Calculated properties

formula & space group & case & functional & remark & result \\
\hline
MgNi3B2 & P6222 & - & phonons alone in r2SCAN, at 300 K & - & electron mean free path λ at 300 K (r2SCAN) 15.4 nm \\
Cs₃Al₃OSe₄S & P2₁/c & - & Boltzmann equation in r2SCAN & - & wave-like tunneling fraction of the lattice thermal conductivity at 300 K from the Boltzmann transport equation with r2SCAN 60.00 %; r2SCAN Boltzmann-transport lattice thermal conductivity anisotropy (highest/lowest direction) at 300 K 2.87; smallest principal value of the lattice thermal conductivity tensor at 300 K from the Boltzmann transport equation with r²SCAN 0.20 W/m·K; average phonon linewidth-to-frequency ratio at 300 K from the Boltzmann transport equation with r2SCAN 6.80 %; r2SCAN direction-averaged lattice thermal conductivity κ_L at 300 K 0.38 W/m·K \\
Na2AuSb & Cmcm & temperature: 600, carriers: electrons, doping: 19 & phonons at Γ and the response to a field (r2SCAN+rVV10) & - & total (electronic + ionic) dielectric constant passed to AMSET 20.8; effective polar optical phonon energy 17 meV \\
AgAs₂ & P2₁/c & - & r²SCAN & - & bulk modulus B 56 GPa \\
GaSnAsO₆ & P312 & (112̄0) surface plane & r²SCAN & - & ionization energy 8.13 eV \\
Sc₃Al₅O₁₂ & Ia3̄d & - & r²SCAN & - & fractional four-phonon contribution to the inverse lifetime of heat-carrying phonons at 300 K from Boltzmann transport theory at the r2SCAN level 5.0 %; phonon thermal conductivity divided by linear expansion coefficient at 300 K from r2SCAN 0.62 MW/m \\
V₃MoN₄ & P6̄m2 & - & GGA-PBEsol & - & phonon-limited resistivity along the most conductive direction at 300 K 7.69 μΩ-cm; maximum-to-minimum directional resistivity ratio 1.41; phonon-limited electrical resistivity at 77 K from the Ziman formula 0.24 μΩ-cm; phonon-limited TCR at 300 K 0.525 % per K; Drude relaxation time at 300 K 39.5 fs; ħω_p (PBEsol) 3.60 eV \\
BiSc₃Se₆ & C2/m & - & HSE & with spin-orbit coupling & signed distance to the hull of all other phases (positive above) 33 meV atom⁻¹ \\